Calculated properties

According to r2SCAN on r2SCAN+rVV10 geometries, a C atom (in C4H13N2Zr; bonded to 3 H and N; C-N 1.45 Å; one of 3 alike) of the adsorbed product of the step O-Zr(NMe2)3* → O-ZrH(NMe2)2* + MeN=CH2 (earlier: Zr(NMe2)4 binds at O-H and loses NMe2 as HNMe2) on (101) face of alpha-cristobalite SiO2 carrying 4.9 hydroxyls per square nanometre as single silanols (adsorption density 0.61 nm⁻²) (remark: the product may have lower forms) has a Bader charge on C in the ground state of 0.38 e, a net Bader charge of the core-ionized carbon atom, core-hole charge included of -0.72 e, an increase in the adsorbate's Bader electron population with the core hole (an overestimate of the charge transfer) of 0.10 and a full span of initial-state C 1s XPS shifts within the set of like atoms (highest − lowest) of 0.27 eV.